DFT results

Calculations on a (110)-oriented Mg₂La₃In surface (P4/mmm, tetragonal) (13.8 Å thick film) with r2SCAN+SOC yield a surface formation energy of 0.79 J/m^2.

Calculations on Pt₆PdSn (P4/mmm, tetragonal) with OFR2 yield a N(E) within ~0.4 eV of E_F of 1.001 states/eV per atom.